Computed values

formula; space group; case; theory; remark; result
wurtzite AlN alloyed with B at 4.17% of the cation sites; -; (0001) film, biaxial strain ε = 0%, one quasi-random cation arrangement in an Al₄₆B₂N₄₈ cell; DFT (r2SCAN); not checked against measurements; "basal-plane static dielectric constant at fixed strain 8.01; static dielectric constant along c at fixed strain 9.35"
CF₃COOH adsorbed on TiN(111) with O occupying all sites of the next N layer; -; coverage 1.08 per nm², reacted: split into C2O2F3 (on Ti) and H (on O), 1 O-H bond opened; rev-vdW-DF2; "not checked against measurements; an idealized termination; other products may be lower"; reactive chemisorption energy, gas-phase reference (negative = exothermic) -1.07 eV
Re2Al; I4/mmm; 0.2 at.% excess Al; RPBE + dilute-defect thermodynamics; "the same calculation in r2SCAN missed its lab check on diffusion in compounds; a lower path may exist"; "Q_eff for basal-plane diffusion via divacancies at 300 °C, E_f + Em 7.43 eV; basal-plane apparent activation energy for diffusion by the Al interstitial mechanism at 300 °C, formation plus migration 6.25 eV; basal-plane apparent activation energy for diffusion by the Re interstitial mechanism at 300 °C, formation plus migration 8.89 eV"
Si₄O₅N₂/Si(001); -; "Si atom (bonded to 3 Si at 2.35 to 2.51 Å; 1.9 Å from the defect's centre; 5.8 Å into the Si from the interface) at a Si vacancy (charge 0; 5.1 Å into the Si from the interface) in a stack"; PBEsol ΔSCF on HSE06 geometries; "atoms' shifts narrowly missed their lab check; one small model of the interface; the frozen core made Si's shifts 12% too large in test molecules"; "EB(Si 2p, with defect) − EB(Si 2p, same atom without defect) 0.27 eV; Si 2p chemical shift due to initial-state effects, relative to the same atom in the defect-free system 0.58 eV; final-state relaxation contribution to the Si 2p BE shift vs. the same atom with no defect -0.31 eV"
diffusion of the Cu self-interstitial along the metastable form of the Σ5 (310)[001] symmetric tilt grain boundary in θ-CuAl2; -; -; DFT (PBEsol); "not checked against measurements; metastable, as the host can rebuild around the defect; a path might leave an antisite behind"; "[1-30] migration barrier 1.17 eV; minimum migration barrier over directions, relative to the bulk value -0.53 eV; migration barrier in the easiest direction minus the bulk's, plus the segregation energy -1.73 eV"
amorphous Si3N4 with 4.3 NH2 and 4.3 NH per nm²; -; "reaction N-H* + HfCl4 → N-HfCl3* + HCl at a full inhibitor layer of HCOOH (bound by HCOOH + NH2* → CHO2* + NH3; 4.3 per nm²), less one molecule per cell,, 1.16 nm² cell, gas at 10 Pa"; transition-state theory on rev-vdW-DF2//r2SCAN+rVV10; "not checked against measurements; its edge-sharing tetrahedra may be unusually reactive; one patch of a glass that a learned potential made; the slab has a lower form; with estimated vibrations"; "log10 of the net turnover frequency in s⁻¹ at 150 °C, neglecting competing reactions -5.1; log10 of the net turnover frequency in s⁻¹ at 250 °C, neglecting competing reactions -2.4; log10 of the net turnover frequency in s⁻¹ at 350 °C, neglecting competing reactions -2.0"
amorphous HfO2 with 6.7 OH per nm²; -; "reaction C2H5S* → C2H4 + S* + H* at a full inhibitor layer of ethanethiol (bound by EtSH + OH* → C2H5S* + H2O; 3.3 per nm²), 1.19 nm² cell"; ωB97M-V//r2SCAN+rVV10; "r2SCAN+rVV10 missed its lab check on layers' densities and losses; one patch of a glass that a learned potential made; the reference surface relaxed to a lower form"; "ΔE‡ 2.43 eV; reaction energy to the adsorbed products 1.29 eV; reaction energy after desorption of the gaseous product 1.74 eV; gaseous product desorption energy 0.46 eV"
hydrogen-terminated germanium (111) with one Ge-H bond per top-layer atom; -; etch step (*Ge)3GeF + HCl(g) → (*Ge)2GeClF + *GeH (HCl breaking the Ge-Ge back bond), lateral cell size: 1.25 nm²; r2SCAN+rVV10; its k-points omit Γ, so the gap may be too wide; "theoretical E_gap (thin slab, incl. surface states, before reaction) 1.48 eV; theoretical gap between the highest occupied and lowest unoccupied levels of the thin slab at the TS, including surface states 1.28 eV; theoretical band gap of the thin slab with adsorbed products, including surface states 1.44 eV"